Calculations on Ba3SrNb2O9 (space group P-3m1, no. 164) with vdW-DF-C09 (remark: doubtful: the result may have an error that comes from the set-up or the analysis) yield a mean electron mass of 0.74 electron masses. Calculations on Pb4CdTe3S2 (space group Imm2, no. 44) with r²SCAN yield a mean electron mass of 0.21 electron masses. Calculations on PbBrI (space group P-62m, no. 189) with HSE06 yield a mean electron mass of 0.27 electron masses. With rVV10, we obtain for a nanosheet of Mg2VI6 (space group P-31m, no. 162) (2-layer stack) (remark: doubtful) a mean electron mass of 3.86 electron masses. Calculations on Mg2Al3GaS4Se4 (space group P1) with GGA-PBEsol yield a mean electron mass of 0.27 electron masses. With HSE06, we obtain for RbNa2SbO4 (space group I-42m, no. 121) a mean electron mass of 0.45 electron masses. With TASK, we obtain for Fr2AsOF5 (space group I4mm, no. 107) a mean electron mass of 1.22 electron masses. Calculations on Ag4SiGeS6 (space group P2_1, no. 4) with GGA-PBEsol yield a mean electron mass of 0.21 electron masses. Calculations on BaAl2Se4 (space group Cccm, no. 66) with AM05 yield a mean electron mass of 0.23 electron masses. Calculations on a nanosheet of WSTe (space group R3m, no. 160) (2-layer stack) with MGGAC (remark: doubtful) yield a mean electron mass of 0.59 electron masses. Calculations on AuAlS2 (space group C2/c) with mTASK yield a mean electron mass of 0.34 electron masses. Calculations on Cs3KNa2P3H3 (space group R3) with r²SCAN yield a mean electron mass of 0.36 electron masses. With r²SCAN, we obtain for K2Zn2ScInCl12 (space group C2, no. 5) (remark: doubtful: two programs disagree under PBEsol) a mean electron mass of 5.65 electron masses. With r²SCAN, we obtain for Ag2Ga2SSe3 (space group C2, no. 5) a mean electron mass of 0.12 electron masses. With r²SCAN+D3(BJ), we obtain for a nanosheet of Mo5S3Se7 (space group Cm, no. 8) (2-layer stack) a mean electron mass of 0.50 electron masses. Calculations on HgZn2S3 (space group R3m, no. 160) with WC yield a mean electron mass of 0.11 electron masses. With GGA-PBEsol, we obtain for Li2CaMgBr6 (space group R3, no. 146) a mean electron mass of 0.33 electron masses. With r²SCAN-L, we obtain for InAl2As3 (space group Cm, no. 8) a mean electron mass of 0.10 electron masses. Calculations on Pb2Sn2Se2STe (space group Amm2, no. 38) with rVV10 (remark: doubtful) yield a mean electron mass of 0.31 electron masses. Calculations on In4GaAsSb4 (space group Imm2, no. 44) with HISS yield a mean electron mass of 0.03 electron masses. Calculations on Ge4SeTe3 (space group P2/c, no. 13) with GGA-PBEsol (remark: doubtful: the gap is so narrow that the bands may be inverted) yield a mean electron mass of 0.05 electron masses. With MGGAC, we obtain for Zn4SiGeO8 (space group I-4) a mean electron mass of 0.32 electron masses. With WC, we obtain for Na2TeF6 (space group P312, no. 149) a mean electron mass of 1.92 electron masses. Calculations on InAl2P2As (space group Cm) with LDA (remark: doubtful) yield a mean electron mass of 0.33 electron masses.